{"formula": "ordered In1.5Ga0.5O3", "sg": "R-3, No. 148", "case": "R-3 atomic arrangement with 12% mixed pairs", "xc": "DFT-LDA", "remark": "doubtful: it includes the strain energy of another functional's geometry", "ΔEf [eV per atom]": -1.93}
{"formula": "ScPb2NbO6", "sg": "P4/mmm, No. 123", "xc": "MACE-MPA-0+D3(BJ) (machine-learned potential)", "ΔEf [eV per atom]": -2.42}